DFT results

HSE06 + spin-orbit coupling predicts that free carriers (electrons) in Sr4AsNTe in Cmcm has a thermoelectric power (TEP) at 600 K with doping of 1e+18 per cubic centimetre of -457 μV/K, a thermoelectric power (TEP) at 600 K with doping of 1e+19 per cubic centimetre of -264 μV/K and a thermoelectric power (TEP) at 600 K with doping of 1e+20 per cubic centimetre of -99 μV/K. HSE06 + spin-orbit coupling gives p-type conduction in In2CdSiAs4 in I-42m a thermoelectric power (TEP) at 600 K with doping of 1e+18 per cubic centimetre of 583 μV/K, a thermoelectric power (TEP) at 600 K with doping of 1e+19 per cubic centimetre of 387 μV/K, a thermoelectric power (TEP) at 600 K with doping of 1e+20 per cubic centimetre of 209 μV/K and a thermoelectric power (TEP) at 600 K with doping of 1e+21 per cubic centimetre of 86 μV/K. r2SCAN + spin-orbit coupling predicts that electrons in BaAl2Si2O8 in P21/c has a thermoelectric power (TEP) at 600 K with doping of 1e+18 per cubic centimetre of -488 μV/K, a thermoelectric power (TEP) at 600 K with doping of 1e+19 per cubic centimetre of -293 μV/K and a thermoelectric power (TEP) at 600 K with doping of 1e+20 per cubic centimetre of -120 μV/K. HSE06 gives p-type conduction in W2CuNdO8 in P-1 a thermoelectric power (TEP) at 600 K with doping of 1e+18 per cubic centimetre of 738 μV/K, a thermoelectric power (TEP) at 600 K with doping of 1e+19 per cubic centimetre of 540 μV/K, a thermoelectric power (TEP) at 600 K with doping of 1e+20 per cubic centimetre of 342 μV/K and a thermoelectric power (TEP) at 600 K with doping of 1e+21 per cubic centimetre of 151 μV/K. r2SCAN + spin-orbit coupling gives p-type conduction in rock salt YP (remark: The undoped crystal's own electrons and holes change the coefficient by 10 μV/K or more up to 10²⁰ per cm³ at 300 K, up to 10²⁰ at 600 K and up to 10²¹ at 900 K, and the second set's often at heavier doping and lower temperature too. Those values, of which some even have their sign reversed, hang on the overlap, and on giving electrons and holes the same relaxation time. r2SCAN can close a real gap. HSE06 gives these bands no gap) a thermoelectric power (TEP) at 600 K with doping of 1e+18 per cubic centimetre of -12 μV/K, a thermoelectric power (TEP) at 600 K with doping of 1e+19 per cubic centimetre of -11 μV/K, a thermoelectric power (TEP) at 600 K with doping of 1e+20 per cubic centimetre of -7 μV/K and a thermoelectric power (TEP) at 600 K with doping of 1e+21 per cubic centimetre of 32 μV/K. HSE06 + spin-orbit coupling predicts that p-type conduction in SiO2 in P2_1/c has a thermoelectric power (TEP) at 600 K with doping of 1e+18 per cubic centimetre of 760 μV/K, a thermoelectric power (TEP) at 600 K with doping of 1e+19 per cubic centimetre of 562 μV/K, a thermoelectric power (TEP) at 600 K with doping of 1e+20 per cubic centimetre of 366 μV/K and a thermoelectric power (TEP) at 600 K with doping of 1e+21 per cubic centimetre of 185 μV/K. r2SCAN + spin-orbit coupling gives p-type conduction in TlHf2C MAX phase (remark: The undoped crystal's own electrons and holes change the coefficient by 10 μV/K or more up to 10²¹ per cm³ at 300 K, up to 10²¹ at 600 K and up to 10²¹ at 900 K, and the second set's often at heavier doping and lower temperature too. Those values hang on the overlap, and on giving electrons and holes the same relaxation time. r2SCAN can close a real gap. HSE06 gives these bands no gap) a thermoelectric power (TEP) at 600 K with doping of 1e+18 per cubic centimetre of 12 μV/K, a thermoelectric power (TEP) at 600 K with doping of 1e+19 per cubic centimetre of 12 μV/K, a thermoelectric power (TEP) at 600 K with doping of 1e+20 per cubic centimetre of 12 μV/K and a thermoelectric power (TEP) at 600 K with doping of 1e+21 per cubic centimetre of 13 μV/K. r2SCAN + spin-orbit coupling predicts that holes in Sr3Sc(BO3)3 in R-3 (remark: The holes are so heavy that they may hop rather than move in bands, which the calculation assumes) has a thermoelectric power (TEP) at 600 K with doping of 1e+18 per cubic centimetre of 810 μV/K, a thermoelectric power (TEP) at 600 K with doping of 1e+19 per cubic centimetre of 612 μV/K, a thermoelectric power (TEP) at 600 K with doping of 1e+20 per cubic centimetre of 413 μV/K and a thermoelectric power (TEP) at 600 K with doping of 1e+21 per cubic centimetre of 212 μV/K.